Computed values

At the HISS level, a (110) film of intermetallic Ta3Nb4Rh (about 9 Å thick, with V for the outermost Nb) shows a computed band gap of 0.00 eV.

At the DFT-r2SCAN level, the tetragonal silver tantalate(101) surface (4.8 Å film) (remark: doubtful: the cells may differ in a second way, such as a distortion that only some of them made, so their differences needn't come from the stated change) shows a computed band gap of 2.56 eV.

According to HLE17, the (100) facet of lanthanum iridium rhodium antimonide LaIrRhSb2 in P4/nmm, no. 129 (4.6 Å film) has a computed band gap of 0.00 eV.

At the DFT-PBEsol level, the ordered Mg0.2Zn0.8Zr(110) surface in P4/mmm, no. 123 (9.4 Å film) shows a computed band gap of 0.00 eV.

According to HSEsol, YAlO3 in Pmc21 has a computed band gap of 6.00 eV.

At the HISS level, intermetallic Ag9Cu in P4/m, no. 83 shows a computed band gap of 0.00 eV.

According to DFT-PBEsol, NbCu2Zn3 in P4/mmm has a computed band gap of 0.00 eV.

According to EV93, the intermetallic YCoSn(100) surface in Pnma, no. 62 (14.4 Å film) has a computed band gap of 0.00 eV.

According to r2SCAN+D3(BJ)-ATM, the ordered K0.5Na0.5C(010) surface in Pnma, no. 62 (8.2 Å film) has a computed band gap of 4.04 eV.

According to optB88-vdW, intermetallic Ag7Al3 in P-1, no. 2 has a computed band gap of 0.00 eV.

At the HSEsol level, GdCd3 in P63/mmc shows a computed band gap of 0.00 eV.

According to HISS, Fe5Al3 in Cmmm has a computed band gap of 0.00 eV.